Calculated properties

Compound & Symmetry & Case & Method & Remark & Result \\
\hline
ordered Cs0.5K0.5Cl & Cmcm, No. 63 & - & DFT-PBEsol & - & hole mass (harmonic mean over directions) 2.214 m_e \\
Bi2MgO6Ti & R3, No. 146 & - & DFT (LDA) & doubtful & hole mass (harmonic mean over directions) 2.137 m_e \\
Be3Cd3S5Se & P3m1, No. 156 & uniaxially strained by +2% along [0001] & DFT-PBEsol & - & hole mass (harmonic mean over directions) 0.545 m_e; energy relative to the unstrained cell 3.027 meV/atom; uniaxial stress, positive in tension 2.584 GPa \\
Al2InO6Sc & R3, No. 146 & - & DFT-PBEsol & - & hole mass (harmonic mean over directions) 1.706 m_e \\
cubic BaO3Ti & Pm-3m, No. 221 & uniaxially strained by +1.5% along [001] & DFT-PBEsol & doubtful & hole mass (harmonic mean over directions) 1.121 m_e \\
Pb2HfTiO6 & I4mm & - & rev-vdW-DF2 & - & hole mass (harmonic mean over directions) 0.484 m_e \\
ordered W0.75Mo0.25S0.5Se1.5 & P3m1, No. 156 & under biaxial strain of +1.6% in the (0001) plane, other dimensions fixed & PBE+D3(BJ) & doubtful: the gap is so narrow that the bands may be inverted & hole mass (harmonic mean over directions) 1.009 m_e \\
I6K2Sn & P4/mnc, No. 128 & - & DFT-PBE & - & hole mass (harmonic mean over directions) 1.070 m_e \\
GaAlN2 & P3m1 & - & DFT-PBE & - & hole mass (harmonic mean over directions) 0.613 m_e \\
Al2BiLaO6 & P42/mcm, No. 132 & - & LAK & - & hole mass (harmonic mean over directions) 1.167 m_e \\
MgCd3Zn2S6 & P3m1 & - & GLLB-SC & - & hole mass (harmonic mean over directions) 0.551 m_e \\
ordered Sn0.5Ge0.5O2 & Pnc2, No. 30 & (001) biaxial strain, ε = +1.5% & DFT-r2SCAN & doubtful & hole mass (harmonic mean over directions) 1.930 m_e \\
Ba3HfO9Ti2 & Pmm2, No. 25 & (100) biaxial strain, ε = -1.2% & DFT-PBE & doubtful & hole mass (harmonic mean over directions) 1.303 m_e \\
F3Li2Na & P2/m, No. 10 & - & DFT-r2SCAN & doubtful & hole mass (harmonic mean over directions) 2.662 m_e \\
wurtzite BP & P63mc, No. 186 & (0001) biaxial strain, ε = +1% & RPBE & - & hole mass (harmonic mean over directions) 0.359 m_e \\
Zr3Si3N8 & R3 & -2.4% biaxial strain in the (0001) plane & DFT-PBEsol & - & hole mass (harmonic mean over directions) 1.596 m_e; energy relative to the unstrained cell 15.77 meV/atom; mean in-plane stress, positive in tension -8.966 GPa \\
Au3Cu5O4 & C2 & - & mBJ & - & hole mass (harmonic mean over directions) 0.838 m_e \\
ordered Hf0.2Zr0.8O2 & R-3m, No. 166 & under an applied pressure of 20 GPa & DFT-PBE & - & hole mass (harmonic mean over directions) 0.708 m_e \\
FeLaO3 & R3m, No. 160 & - & revTPSS & doubtful & hole mass (harmonic mean over directions) 0.698 m_e \\
AgBiCl6Cs2 double perovskite & Fm-3m, No. 225 & under biaxial strain of -3.6% in the (111) plane, other dimensions fixed & DFT (LDA) & - & hole mass (harmonic mean over directions) 0.294 m_e; energy relative to the unstrained cell 21.38 meV/atom; mean in-plane stress, positive in tension -3.579 GPa \\
Pb2O3 & P21/c & +3.6% uniaxial strain along [100] & DFT-PBE & - & hole mass (harmonic mean over directions) 2.329 m_e; energy relative to the unstrained cell 6.599 meV/atom; uniaxial stress, positive in tension 3.511 GPa \\
CdHgS4Sn & I-4, No. 82 & - & GLLB-SC & - & hole mass (harmonic mean over directions) 0.409 m_e \\
Mo2SSe3 & - & sheet, -0.8% biaxial strain in its plane & DFT-PBEsol & - & hole mass (harmonic mean over directions) 0.672 m_e; energy relative to the unstrained cell 2.095 meV/atom; mean in-plane stress, positive in tension -1.248 N/m \\
ordered GaTe0.75Se0.25 & P3m1, No. 156 & uniaxial [0001] strain of +3%, laterally clamped & DFT-r2SCAN & - & hole mass (harmonic mean over directions) 0.340 m_e \\
ordered ZnSn0.5Si0.25Ge0.25N2 & P1, No. 1 & under biaxial strain of -3% in the (001) plane, other dimensions fixed & DFT-PBE & - & hole mass (harmonic mean over directions) 0.490 m_e; energy relative to the unstrained cell 27.96 meV/atom; mean in-plane stress, positive in tension -12.49 GPa \\
C3Si2Ti & P3m1, No. 156 & - & DFT-PBE & - & hole mass (harmonic mean over directions) 0.507 m_e \\
ordered Rb0.5Li0.5TaO3 & Fm-3m, No. 225 & - & DFT-PBEsol & doubtful & hole mass (harmonic mean over directions) 1.527 m_e \\
Al3As7Ga3In & Cm, No. 8 & - & DFT-PBEsol & - & hole mass (harmonic mean over directions) 0.137 m_e \\
CdO6Zn5 & Cm, No. 8 & uniaxial [100] strain of +2%, laterally clamped & DFT-PBE & - & hole mass (harmonic mean over directions) 0.280 m_e; energy relative to the unstrained cell 2.537 meV/atom; uniaxial stress, positive in tension 3.382 GPa \\
BeLa2Sb2Te & P-6m2, No. 187 & - & DFT-r2SCAN & - & hole mass (harmonic mean over directions) 0.472 m_e \\
ordered LiTa0.5Nb0.5O3 & R3, No. 146 & (0001) biaxial strain, ε = +2.4% & DFT-PBE & doubtful & hole mass (harmonic mean over directions) 2.117 m_e \\
Br3F3Sc2 & R3, No. 146 & - & PBE+D3(BJ) & doubtful & hole mass (harmonic mean over directions) 0.962 m_e \\